Simulation summary

| crystal | space group | method | ΔE$_{f}$ [eV/atom] |
|---|---|---|---|
| BaAu$_{2}$Si$_{2}$ | I4/mmm, no. 139 | PBEsol | -0.5 |